Calculated properties

4H-carborundum, lead on the silicon site, at the 2b Wyckoff position with 4 C nearest neighbours, average distance 1.89 Å
functional: HSE06
minimum Pb–C interatomic distance in charge state 0: 2.14 Å
lead displacement from the lattice site in the 0 charge state: 0.01 Å